[r2SCAN+U] Ag₂Mg₂FeP₃O₁₂ in #15: net magnetization = 0.00 μ_B/atom
[r²SCAN] ZnAg₄Ba in #187: net magnetization = 0.00 μ_B/atom
[r2SCAN+rVV10] WSrON₂ in #29: net magnetization = 0.00 μ_B/atom
[HSE06] CaCl2-type calcium bromide in #58: net magnetization = 0.00 μ_B/atom
[r2SCAN+rVV10] InSn3As in P-42m: net magnetization = 0.00 μ_B/atom
[r²SCAN] Sc₆YSe₈ in #71: net magnetization = 0.00 μ_B/atom
[r²SCAN] VAlYLiN₄ in #82: net magnetization = 0.00 μ_B/atom
[r2SCAN+rVV10] Sn₂Zn₄SeS₃Cl₈ in #13: net magnetization = 0.00 μ_B/atom
[r²SCAN] CuLi₃S₈ in #14: net magnetization = 0.11 μ_B/atom
[r²SCAN] PtSr₂Sb₂ in #36: net magnetization = 0.00 μ_B/atom
[r2SCAN+U] alpha1-chromium(II) diphosphate: net magnetization = 0.00 μ_B/atom
[r²SCAN] AgSr₃HClF₃ in #44: net magnetization = 0.00 μ_B/atom
[rev-vdW-DF2] Au₂Li in #166: net magnetization = 0.00 μ_B/atom
[r2SCAN+rVV10] Bi₂Sb in #51: net magnetization = 0.00 μ_B/atom
[r²SCAN] Zn₅Mo in #164: net magnetization = 0.00 μ_B/atom
[r2SCAN+rVV10] Ge3Ir2S3 in R-3: net magnetization = 0.00 μ_B/atom